Q: What does r2SCAN+rVV10 give for monoclinic In5AlAs2P2Sb2 [Pm] (remark: doubtful: it includes the strain energy of another functional's geometry)?
A: The In5AlP4Sb2–In5AlAs4Sb2 mixing energy (Pm endmembers as reference) is 2.193 meV/atom.

Task: estimate the GGA-PBEsol result for monoclinic In5AlAsP3Sb2 [Pm].
Answer: In5AlP4Sb2–In5AlAs4Sb2 mixing energy (Pm endmembers as reference) -0.598 meV/atom